Simulation summary

| compound | space group | system | functional | remark | result |
|---|---|---|---|---|---|
| NH₂ adsorbed on Ru(0001) with an N precoverage of 5.9 nm⁻² | - | slab area 1.02 × 10⁻¹⁴ cm² per cell | rev-vdW-DF2 | - | d(N_ads–Ru_surf), shortest 2.09 Å; adsorbate N–H bond length 1.02 Å |
| Br-atom loss on electron ionization of gaseous MoOBr₂ (products: MoOBr⁺ + Br + 2 e⁻) | - | - | r²SCAN-D4//ωB97X-D3(BJ) | not checked against measurements | 0 K thermochemical threshold energy 12.11 eV |
| a-InGaZnO₄ (cooling rate 270 K/ps) | - | Zn atom (bonded to 4 O; 3.01 Å from the defect) at interstitial H (charge -1; as H on metal; nearest metals Zn at 1.6 Å, In at 1.8 Å, Ga at 2.5 Å, Zn at 3.0 Å and In at 3.2 Å) | HSE06 on r²SCAN geometries | such values missed their lab check; a learned potential made the glass; usually not the lowest form at this charge | ⁶⁷Zn C_Q 17.5 MHz |
| Ga₂O₃ in the amorphous state | - | Ga atom (bonded to 6 O at 1.88 to 2.27 Å), pristine, quenched model 1 | r²SCAN with semicore states | such values missed their lab check; a learned potential made the glass | ⁷¹Ga C_Q 25.3 MHz |
| a-Ga-Zn-O (cation ratio Ga:Zn = 2:1) | - | O atom (neighbours Ga at 1.85 Å (which has 5 O), Ga at 1.86 Å (5 O), Zn at 1.87 Å (4 O)), pristine, quenched model 2 | HSE06 ΔSCF on r²SCAN geometries | not checked against measurements; a learned potential made the glass | core-electron binding energy shift ΔCEBE of O 1s from the O mean in the defect-free film -0.36 eV |
| Ir | Fm3̄m, #225 | free-standing 0.22 nm thick (111) film, 1 monolayer, 300 K, transport along [12̄1] | r²SCAN | not checked against measurements; the relaxation wasn't fully converged; magnetic here, unlike the bulk, perhaps spuriously | Sharvin conductance per unit width with EF shifted by -0.2 eV 8.58 G₀/nm; Sharvin conductance per unit width with EF shifted by -0.1 eV 8.66 G₀/nm; Sharvin conductance per unit width with EF shifted by +0.1 eV 8.81 G₀/nm; Sharvin conductance per unit width with EF shifted by +0.2 eV 8.71 G₀/nm |
| Hf₀.₅Zr₀.₅O₂ in the orthorhombic Pbcn structure with 25% Ti substitution on the cation sublattice | - | fully relaxed Hf₁₂Zr₁₂Ti₈O₆₄ supercell, one special quasi-random structure | HSE06 on r²SCAN+rVV10 geometries | not checked against measurements | highest occupied level relative to that of the polar Pca2_1 phase, aligned at the anions -0.36 eV; conduction-band-minimum shift from the polar Pca21 phase's value, anion-aligned 0.20 eV |
| electron-impact ion-pair formation from gas-phase Hf(O)H giving HfO⁺ and H⁻ | - | - | r²SCAN-D4//ωB97X-D3(BJ) | not checked against measurements | 0 K thermochemical threshold energy 9.58 eV |